DFT results

compound	symmetry	case	functional	remark	Q (V_Ta mechanism, equilibrium, Ta-rich, from the most stable site) [eV]	equilibrium E<sub>a</sub> for Ta-vacancy-assisted diffusion from the ground-state site, C-rich [eV]
tantalum hemicarbide (Ta<sub>2</sub>C)	P-3m1	solute V atoms, rich limits from the elemental reference phases or the onset of spontaneous vacancy formation, neglecting secondary compound phases	DFT-r2SCAN	this method missed its lab check	8.64	7.54